## V$_{7}$OsLa$_{8}$O$_{32}$ (P1, #1)
HSE results
calculated energy gap: 2.34 eV